DFT results

PBEsol on r2SCAN geometries predicts that W migration by the vacancy mechanism in IrAl in Pm-3m (on Al's site, paired with a vacancy of Al) (remark: the same calculation in r2SCAN missed its lab check; may not be converged with the cell's size) has a Q at fixed vacancy concentration of 3.27 eV. r2SCAN-D4//ωB97X-D3(BJ) predicts that the gas-phase dissociation TaO(OH)(OtBu)2 → TaO(OtBu)2 + OH (remark: not checked against measurements) has a bond dissociation energy at 0 K of 5.43 eV.